{"formula": "HgZn2SSe2", "sg": "#156", "case": "neutral point defect Hg_Zn (next to 3 S and 1 Se), calculated in a cell of 24 atoms", "xc": "DD-r²SCANH+SOC", "computed widest band gap in the vicinity of the Fermi level [eV]": 0.992, "computed gap between the highest occupied and lowest unoccupied levels [eV]": 0.992}
{"formula": "W6IrAl", "sg": "#200", "case": "point defect Hg_Al, 1/4 substitution", "xc": "DFT (LDA)", "near-Fermi-level density of states (DOS, window half-width ≈ 0.4 eV) [states/eV per atom]": 0.770}
{"formula": "Mg6STe3Se2", "sg": "#12", "xc": "DFT-PBEsol", "computed band-gap energy [eV]": 1.00}
{"formula": "FeGa3", "sg": "#136", "case": "point defect Be_Ga (2-fold site), 1/24 substitution", "xc": "DFT-PBEsol", "substitution energy [eV]": 1.12}
{"formula": "Mn3Fe8Si5", "sg": "Pm-3m", "case": "neutral Si vacancy (site 2 of 3), 32-atom cell, from the pure elements", "xc": "DFT-r2SCAN", "remark": "doubtful", "energy of formation [eV]": 4.42}
{"formula": "MoRuAl4", "sg": "#65", "xc": "PET-OMAD-S (machine-learned potential)", "K0 [GPa]": 149}
{"formula": "Ga3Al2N3P2(11-20)", "sg": "#160", "case": "5.1 Å thick film", "xc": "r²SCAN+SOC", "electron affinity [eV]": 4.13}
{"formula": "Rh2CoAl3", "sg": "P4/mmm", "xc": "DFT-PBEsol", "E_form [eV per atom]": -0.93}
{"formula": "AuCu2NiSn2(100)", "sg": "#12", "case": "19.5 Å thick film", "xc": "HSE03", "work function Φ [eV]": 4.52}
{"formula": "Hf7TiC6N2", "sg": "#8", "case": "neutral point defect C_N (site 2 of 2), calculated in a cell of 32 atoms", "xc": "rMS-RPBEl", "near-Fermi-level density of states (DOS, window half-width ≈ 0.4 eV) [states/eV per atom]": 0.142}
{"formula": "HfZr2N3", "sg": "P-6m2", "case": "neutral N interstitial, 48-atom cell", "xc": "DFT-PBEsol", "near-Fermi-level density of states (DOS, window half-width ≈ 0.4 eV) [states/eV per atom]": 0.246}
{"formula": "cubic perovskite CsFeF3", "case": "neutral point defect V_Cs, calculated in a cell of 35 atoms", "xc": "HISS", "net μ_spin per cell [Bohr magnetons]": 29, "maximum site-projected spin moment [Bohr magnetons]": 4.410}
{"formula": "Ta3NbAs4Se4", "sg": "#5", "xc": "DFT-r2SCAN", "volume per atom [Å3/atom]": 19.0}
{"formula": "Ca2IrPd3Ga4", "sg": "C222", "xc": "DFT-r2SCAN", "a [angstrom]": 5.992, "unit-cell parameter b [angstrom]": 6.011, "lattice parameter c [angstrom]": 10.31}
{"formula": "Mg2ZrTi", "case": "(110) thin film, thickness ~8 Å, Zn replacing the outermost Mg atoms", "xc": "DFT-r2SCAN", "near-Fermi-level density of states (DOS, window half-width ≈ 0.2 eV) [states/eV per atom]": 0.916}
{"formula": "HgPb2Br4", "sg": "C2/m", "case": "(001) surface, 21.7 Å film", "xc": "DFT-PBEsol", "specific surface energy [J/m^2]": 0.16}